formula, symmetry, system, theory, remark, result
amorphous Ga-Zn oxide (Ga:Zn = 1:5), -, "O atom (of a hydroxyl; neighbours Zn at 1.98 Å (which has 4 O), Zn at 2.04 Å (4 O); H at 0.968 Å; 0.97 Å from the defect) at an O vacancy holding two H (charge +2; as one H on metal and a hydroxyl; the missing O was bonded to 2 Ga and 1 Zn; nearest metals Ga at 1.4 Å, Zn at 1.9 Å, Ga at 2.3 Å, Zn at 3.6 Å and Zn at 3.6 Å)", LAK ΔSCF on r²SCAN geometries, "a learned potential made the glass; includes a lasting rearrangement of the glass; without the cell's charged background, about 0.2 eV higher per unit of positive charge", core-level O 1s binding-energy shift (relative to its element's mean in the defect-free film) 1.24 eV
monoclinic HfO2, P2_1/c, "carbon–hydrogen complex (C_O–H_i), O site type: 4 × Hf at mean 2.20 Å, spin polarization 1 μB at q = 0 and 0 μB at q = -1, metastable minimum used for q = 0", DD-r²SCAN, one charge is never the lowest (negative U); such values missed their lab check, "relaxation energy (charge 0, from the geometry of charge -1) 1.07 eV; Huang Rhys factor (charge 0, from the geometry of charge -1) 28; effective phonon energy (charge 0, along the 0/-1 configuration coordinate) 32 meV; relaxation energy (charge -1, from the geometry of charge 0) 1.11 eV; Huang Rhys factor (charge -1, from the geometry of charge 0) 28; effective phonon energy (charge -1, along the 0/-1 configuration coordinate) 34 meV"